Formula  Symmetry  Case  Method  Remark  net magnetic moment of the simulation cell (spin only) [Bohr magnetons]  Largest local spin magnetic moment μ_spin [Bohr magnetons]
MnSeO₄  Pnma  nitrogen at the oxygen position (NO) (2-fold site), 6.25% N doping  MS2  not the ground state  19  4.565
V2OF4  P-1  Ti substituting for V, 1 in 8  r²SCAN  -  15  2.048
chalcopyrite AgAlSe₂  I-42d  cobalt at the aluminum position (CoAl), 1-in-8 replacement  r²SCAN  -  3.945  2.507
MgZn2S2Se  Cm  Ag substituting for Mg, 1 in 6  PBEsol+D3  doubtful: the moment doesn't fit the electron count, so bands are partly filled on this k-mesh  0.714  0.146